CdCl2-type CoCl2 [R-3m], +1.6% uniaxial strain along [11-20], other dimensions held by LDA (VWN) -> magnetic moment 1.00 μB/atom
SnGeSSe [Pm, #6] by rev-vdW-DF2 -> hole mass (harmonic mean over directions) 0.528 m_e
barium titanium nickel antimonide BaTiNi<sub>2</sub>Sb<sub>2</sub> [R3m, #160], +2% strain applied along the [0001] axis by MACE-MPA-0 (machine-learned potential) -> volume 23.3 Å³/atom
WSn<sub>3</sub>S<sub>3</sub>Se<sub>5</sub> [P3m1, #156] by DFT-LDA -> volume 22.1 Å³/atom
Ti<sub>2</sub>SiGe [Pmmm, #47] by DFT (PBEsol) -> density of states within about 0.2 eV of the Fermi level 0.581 states/eV per atom
tungsten ruthenium oxide WRu<sub>3</sub>O<sub>8</sub> [P2/m, #10], (001) plane strained biaxially by +3% by r2SCAN meta-GGA -> computed band gap 0.00 eV
tungsten molybdenum oxide WMo<sub>3</sub>O<sub>12</sub>, sheet, uniaxially strained in-plane by +2%, normal to a shortest lattice vector by PET-OMat-S (machine-learned potential) -> energy relative to the unstrained cell 4.107 meV/atom, uniaxial stress, positive in tension 3.665 N/m
Sc-Nb-Au-Ag compound Sc<sub>2</sub>Nb<sub>2</sub>AuAg [P1, #1], ordered P1 structure by DFT (PBE) -> density of states within about 0.4 eV of the Fermi level 0.799 states/eV per atom, energy relative to the Cm order -3.849 meV/atom
15R-ZnS, -2.4% strain applied along the [11-20] axis by DFT (PBEsol) -> mean transverse strain 0.707 %
indium gallium aluminum arsenide InGaAlAs<sub>3</sub> [P3m1, #156], (0001) plane strained biaxially by -3% by B3LYP -> computed smallest direct gap 1.018 eV
hexagonal BaTiS3 [P63/mmc] by DFT (PBE) -> formation energy -1.66 eV/atom
cadmium zinc telluride CdZnTe<sub>2</sub> [R3m, #160], sheared by +3.38% between the [1-100] and [11-20] axes by revPBE+D3(BJ) -> hole mass (harmonic mean over directions) 0.184 m_e, energy relative to the unstrained cell 2.055 meV/atom, shear stress 0.625 GPa